{"formula": "Mo self-diffusion along the coincidence interface of Mo(110) with Ta-terminated WC-type TaN(0001)", "case": "matched at 15:14 surface cells, rotated by 0.4°, TaN strained by 1.4% and -0.7%", "xc": "PBEsol", "remark": "the same calculation in r2SCAN missed its lab check; an idealized interface; metastable, as the host can rebuild around the defect", "formation energy of the Mo self-interstitial [eV]": 5.32}